Calculations on the (100) facet of Ag-Ni-Sn compound Ag₂NiSn in P4/nmm, tetragonal (4.2 Å film) with r²SCAN yield a work function of 4.21 eV.
Calculations on the (101̄0) facet of titanium vanadium carbide TiVC₂ in R3̄m, rhombohedral (3.5 Å film) with GGA-PBE yield a work function of 3.79 eV.